Simulation summary

We ran PBE+U on monoclinic V2Cr2Cu2O11 in C2/m and found that its formation energy is -1.7 eV per atom.

When Ba2SrSn3O9 in Cmmm is calculated with AM05 (remark: doubtful: it includes the strain energy of another functional's geometry), the formation energy is -2.1 eV per atom.

When rhombohedral AlAg in R-3m (CuPt-type input structure) is calculated with PBE, the formation energy is 0.0 eV per atom.

When monoclinic ordered Ta0.125Nb0.875N in P2/m is calculated with LAK (remark: doubtful: it includes the strain energy of another functional's geometry), the formation energy is -1.0 eV per atom.

When tetragonal B2SbAs in P-4m2 is calculated with PBE+D3(BJ), the formation energy is 0.3 eV per atom.

We ran vdW-DF-C09 on cubic ReMnSr2O6 in Fm-3m (remark: doubtful: it includes the strain energy of another functional's geometry) and found that its formation energy is -2.5 eV per atom.

We ran PBEsol on InGa4AlAs6 in R3 and found that its formation energy is -0.3 eV per atom.

When HfTeO4 in Cmmm is calculated with PBEsol, the formation energy is -2.3 eV per atom.